Calculations on gaseous P(OMe) (name: methoxophosphorus) with binary-encounter-Bethe (BEB) theory on G0W0 levels//ωB97X-D3(BJ) (remark: not checked against measurements) yield a total electron-impact ionization cross section at 10 eV of 0.293 Å², a total electron-impact ionization cross section at 12 eV of 0.721 Å², a total electron-impact ionization cross section at 15 eV of 1.61 Å², a total electron-impact ionization cross section at 20 eV of 3.34 Å², a total electron-impact ionization cross section at 30 eV of 5.90 Å² and a total electron-impact ionization cross section at 50 eV of 7.93 Å². With PBE0-D3(BJ)//ωB97X-D3(BJ), we obtain for gaseous Ti(OMe)4(OMe2) (name: (dimethyl ether)tetramethoxotitanium) (remark: not checked against measurements) a vertical ionization energy of 8.82 eV, an adiabatic ionization energy of 7.96 eV, an adiabatic electron affinity of 0.31 eV and an anion vertical detachment energy of 1.02 eV. With r2SCAN+rVV10 on rescaled r2SCAN geometries, we obtain for the bound Cl–vacancy pair, with the vacancy on the Ti site, in titanium diboride (space group P6/mmm) (Cl next to 6 B and 2 Ti, including the vacancy's formation, Cl taken from Cl2 gas, removed Ti referred to the pure element) (remark: not checked against measurements) a solution energy (without zero-point energy) of 10.33 eV and a solution energy (with zero-point energy from r2SCAN) of 10.36 eV. Calculations on a single Cr adatom on Os(0001) with DFT (PBEsol) (remark: the same calculation in r2SCAN+rVV10 missed its lab check on barriers; functionals disagree on its spin) yield a hopping diffusion barrier in the easiest direction of 0.386 eV. With RPBE on rescaled r2SCAN geometries, we obtain for interstitial N paired with interstitial O in ruthenium aluminide (space group Pm-3m) (CsCl type structure, 108-site supercell, 4.22 Å apart, sharing 1 host neighbour, N beside 2 Al and 4 Ru, O beside 2 Al and 3 Ru) (remark: not checked against measurements; the interaction reaches far, so further shells and periodic images may matter) a binding energy (positive if they attract) of -0.088 eV. With r2SCAN meta-GGA, we obtain for an O atom (bonded to 1 In and 2 Ga; to 2 In and 1 Ga without the defect; 3.98 Å from the defect) at interstitial H (charge -1; as a hydroxyl; nearest metals Ga at 2.4 Å, In at 2.7 Å, In at 2.8 Å, Ga at 3.0 Å and Ga at 3.1 Å) in amorphous indium gallium oxide with an atomic In:Ga ratio of 1:1 (remark: not checked against measurements; a learned potential made the glass; it may ionize in a larger cell; metals trap two of the electrons, and in HSE06 such forms are almost never as stable as charge +1; without the cell's charged background, about 0.2 eV higher per unit of positive charge; with the core hole its sign may differ) an initial-state O 1s binding-energy shift (relative to its element's mean in the defect-free film) of 0.26 eV and an initial-state O 1s binding-energy shift (relative to the same atom without the defect) of 0.27 eV. With LAK on r2SCAN geometries, we obtain for an O atom (of a hydroxyl; neighbours Zn at 1.98 Å (which has 4 O), Zn at 2.05 Å (4 O), Zn at 2.08 Å (4 O); H at 0.997 Å; 1.0 Å from the defect) at interstitial H (charge +1; as a hydroxyl; nearest metals Zn at 2.4 Å, Zn at 2.4 Å, Zn at 2.5 Å, Ga at 2.6 Å and Zn at 2.6 Å) in amorphous In-Ga-Zn oxide (In:Ga:Zn = 1:3:6) (remark: such values missed their lab check; a learned potential made the glass) a quadrupole coupling C_Q of ¹⁷O of -4.16 MHz and a field-gradient asymmetry η of 0.39. With DFT (PBEsol), we obtain for the band of the antisymmetric C-H stretch of CH3 bonded to N (the lower in wavenumber of 2 such; 3 modes per cell) at the reacting site after the step Zn-O-H* + Hf(NMe2)4 → Zn-O-Hf(NMe2)3* + HNMe2 (earlier: ZnMe2 binds at O-H and loses Me as CH4, then H2O replaces the grafted group's Me with OH, releasing CH4) on α-cristobalite SiO2(101) with 4.9 single silanols per nm² (1.6 nm² cell) (remark: the product may have lower forms) a mean length of the stretching bonds of 1.112 Å. With HSE06 hybrid DFT, we obtain for a lithium-for-gallium substitution neighboring a germanium-for-gallium substitution (LiGa–GeGa) in wurtzite gallium nitride (space group P63mc) (charge 0, spin 1/2, about Cs symmetry) a net spin on all the Ga atoms of -0.02 electrons, a net spin on all the Ge atoms of 0.00 electrons, a net spin on all the Li atoms of 0.02 electrons and a net spin on all the N atoms of 1.00 electrons. Calculations on H interstitial at the Si-core 90° Shockley partial dislocation in silicon carbide (space group F-43m) (Burgers vector 1/6⟨112⟩, line along ⟨110⟩, glide plane (111), core structure: glide set, with the double-period reconstruction, one defect per 12.3 Å of line) with HSE06 on r2SCAN geometries (remark: not checked against measurements) yield a most stable charge state (at the core, Fermi level at mid-gap) of 1 e, a most stable charge state (in the bulk, Fermi level at mid-gap) of 1 e, a transition level above the bulk valence band (+1/-1, at the core) of 2.06 eV and a transition level above the bulk valence band (+1/-1, in the bulk) of 1.75 eV. With optB88-vdW//rev-vdW-DF2, we obtain for Al(CH3) adsorbed on the Al/Cu-terminated (101) surface of θ-CuAl2 (remark: the same calculation in rev-vdW-DF2 missed its lab check) a formation energy (against Al(s), CH4(g) and H2(g)) of 0.17 eV. Calculations on an F atom (in F5W; bonded to W; one of 5 alike) of the adsorbed product of the step O-H* + WF6 → O-WF5* + HF on (10-10) surface of AlN with one OH group bound to each outermost aluminum atom and one hydrogen atom to each outermost nitrogen atom (coverage 1.08 per nm²) with HSE06 ΔSCF on r2SCAN+rVV10 geometries (remark: its lab check passed, but had no case like this; the surface is metastable, as it has a lower form; the product may have lower forms) yield a core-level F 1s binding energy (from the vacuum level of the adsorbate-free surface, calibrated to one measured line) of 690.96 eV. Calculations on an excess V atom in non-crystalline Zr41Si11N48 (relaxed from the largest voids, mean over sites) with PBEsol on r2SCAN geometries (remark: the same calculation in r2SCAN missed its lab check; a learned potential made the glass; single hops understate the barrier to diffusion) yield a barrier of the easiest single hop of 1.33 eV and a solution energy at the easiest hop's saddle (against bulk V) of 1.26 eV. Calculations on a Ga atom (bonded to 4 O; 3.43 Å from the defect) at an O vacancy (charge +2; the missing O was bonded to 2 Ga and 2 Zn; nearest metals Ga at 2.2 Å, Ga at 2.4 Å, Zn at 2.5 Å, Zn at 2.8 Å and Ga at 3.4 Å) in amorphous gallium zinc oxide with an atomic Ga:Zn ratio of 5:1 with r2SCAN meta-GGA (remark: such values missed their lab check; a learned potential made the glass) yield a quadrupole coupling C_Q of ⁷¹Ga of -18.4 MHz and a field-gradient asymmetry η of 0.84. With DD-PBE0 on HSE06 geometries, we obtain for a scandium-for-hafnium substitution neighboring a magnesium-for-hafnium substitution (ScHf–MgHf) in monoclinic hafnium oxide (charge 0, spin 1/2, about C1 symmetry, nucleus: Hf with 7 O at 2.05 to 2.31 Å, 3.12 Å from the atom with the most spin) (remark: the isotropic part lacks core polarization) an isotropic ¹⁷⁷Hf hyperfine coupling a of -7.42 MHz and an axial ¹⁷⁷Hf hyperfine coupling b (A∥ = a + 2b) of 0.31 MHz. Calculations on an oxygen monovacancy neighboring a hafnium-for-aluminum substitution (VO–HfAl) in theta-alumina (in its lowest form at each charge) with HSE06 hybrid DFT (remark: not checked against measurements) yield a transition level above valence band (+1/0) of 4.51 eV, a pressure coefficient of the transition level's height above the valence band (+1/0) of -4 meV/GPa and a pressure coefficient of the transition level's depth below the conduction band (+1/0) of 50 meV/GPa.